| Crystal | Symmetry | System | Theory | Result | measured |
|---|---|---|---|---|---|
| HfTi7Si7Ge | Pm | +1.5% biaxial strain in the (001) plane | r2SCAN | lattice constant a 6.688 Å; lattice constant b 3.717 Å; lattice constant c 10.00 Å; density 5.227 g/cm³; mean distance to the nearest neighbour 2.511 Å; shortest distance from Ge to its first shell of neighbours 2.488 Å | - |
| Li2VP2O8 | Cc, monoclinic | - | PBE+U | lattice constant a 8.926 Å; lattice constant b 4.819 Å; lattice constant c 15.64 Å; β of the conventional cell 98.70 ° | - |
| 21R-SiC | R3m, rhombohedral | (0001) in-plane biaxial strain of -0.8% | PBEsol | lattice constant a 3.056 Å; lattice constant c 52.98 Å; density 3.262 g/cm³; mean distance to the nearest neighbour 1.875 Å; shortest distance from C to its first shell of neighbours 1.874 Å; longest distance from C to its first shell of neighbours 1.892 Å | unstrained SiC (21R, R3m): a = 3.073, c = 52.78 Å; unstrained SiC (6H, P63mc): density = 3210 kg/m³ (300 K) |
| TiNb3Co4 | P4/mmm, tetragonal | (001) in-plane biaxial strain of -2% | PBE | lattice constant a 5.997 Å; lattice constant c 3.122 Å; density 8.317 g/cm³; mean distance to the nearest neighbour 2.607 Å; shortest distance from Nb to its first shell of neighbours 2.634 Å; longest distance from Nb to its first shell of neighbours 3.122 Å | - |